{"formula": "hydroxylated α-Al2O3(0001), with 15.3 bridging OH per nm²", "case": "reaction O-H* + LaCp3 → O-La(C5H5)2* + CpH (first ligand exchange), simulation cell of area 1.37 nm²", "xc": "HSE06-D3(BJ)//r2SCAN+rVV10", "theoretical E_gap (thin slab, incl. surface states, before reaction) [eV]": 5.65, "pre-reaction HOMO level of the slab relative to E_vac [eV]": -6.32, "slab LUMO energy relative to vacuum before the reaction step [eV]": -0.67, "theoretical thin-slab band gap including surface states at the transition state [eV]": 4.31, "theoretical gap between the highest occupied and lowest unoccupied levels of the reacted thin slab (surface states included, any gaseous product removed) [eV]": 3.98, "energy of the slab's highest occupied state with respect to vacuum after reaction and desorption of any gaseous byproduct [eV]": -5.48}
{"formula": "the reaction Ru(cymene)(tmm)* → Ru(cyclo[C(CH(CH3)2)CHCHC(CH2)CHCH])(tmm)* + H* on Ru(0001) precovered with 7.5 O per nm²", "case": "1.59 nm² cell, cymene: p-cymene, tmm: trimethylenemethane", "xc": "RPBE//rev-vdW-DF2", "remark": "the barrier may be too high, as the path starts above the reactants' lowest state; the reactant is unbound in this method, so this means little", "barrier height from the adsorbed reactant to the transition state [eV]": 1.72}